Q: What does r2SCAN with HSE06 band edges give for a V(O) center in antiperovskite Ca3SnO [Pm-3m] (Δμ at the growth limit of lowest defect ΔH_f) (remark: further charges may be stable)?
A: The formation energy with the Fermi level at midgap is 0.38 eV.